With PBEsol, we obtain for Sr2Cd4AlInSi2 in C2 (remark: without LO-TO splitting) a highest optical phonon frequency at Γ of 319 cm^-1.